First-principles data

Calculations on a Si vacancy near the SiO₂/relaxed Si₀.₂₅Ge₀.₇₅(001) interface (in the Si₀.₂₅Ge₀.₇₅, 8.0 Å away from interface 1, site bonded to 3 germanium and 1 silicon atoms) with HISS (remark: one site in one model; includes a wider rearrangement of the stack; not converged with the cell's size; the same calculation in HSE06 missed its lab check) yield a (0/-1) charge transition level above the VBM of Si₀.₂₅Ge₀.₇₅ of 0.39 eV, a (-1/-2) charge transition level above the VBM of Si₀.₂₅Ge₀.₇₅ of 0.66 eV and a (-2/-3) charge transition level above the VBM of Si₀.₂₅Ge₀.₇₅ of 1.04 eV.